Computed values

r²SCAN shifted to the HSE06 gap predicts that Cs2NpO2(SO4)2 (P21/c) has a refractive index at long wavelengths of 1.64, an electronic permittivity of 2.71, a refractive index at 589 nm of 1.67, a birefringence at long wavelengths of 0.037, a birefringence at 589 nm of 0.029 and a Abbe number of 32.
r²SCAN shifted to the HSE06 gap gives La2PdO4 (Cmce) a refractive index at long wavelengths of 2.52, an electronic permittivity of 6.34, a refractive index at 589 nm of 4.37, a birefringence at long wavelengths of 0.588, a birefringence at 589 nm of 3.019 and an onset of direct absorption at 1 per μm of 2.02 eV.
r²SCAN+rVV10 shifted to the HSE06 gap gives HgRuF5 (C2/c) a refractive index at long wavelengths of 2.05, an electronic permittivity of 4.20, a refractive index at 589 nm of 2.46, a birefringence at long wavelengths of 0.558, a birefringence at 589 nm of 1.231 and an onset of direct absorption at 1 per μm of 1.91 eV.
r²SCAN+rVV10 shifted to the HSE06 gap gives Cs3BS3 (P21/c) a refractive index at long wavelengths of 1.91, an electronic permittivity of 3.65, a refractive index at 589 nm of 1.97, a birefringence at long wavelengths of 0.070, a birefringence at 589 nm of 0.084 and a Abbe number of 20.